MACE-MPA-0 (machine-learned potential) run on SrGeSn₂O₆ (#44) finished: V/N = 14 Å³/atom
PBEsol run on Ca6S5Se (C2/m), -3% uniaxial strain along [100], other dimensions held (remark: without LO-TO splitting) finished: highest optical phonon frequency at Γ = 287 1/cm
PBEsol run on gamma-tellurium(IV) oxide, +3% shear, axes [010] and [001] finished: static dielectric constant = 18 [observed: unstrained TeO2 (P41212): static permittivity 23.44 (single crystal)]
HSE06 run on Sc₆AlSnC₂ (#225) finished: theoretical E_gap = 0.0 eV